Computed values

compound  space group  theory  calculated band gap [eV]
double perovskite Ba2CdWO6  -  PBEsol  3.04
RbYLuF7  Amm2, orthorhombic  HSE12  9.36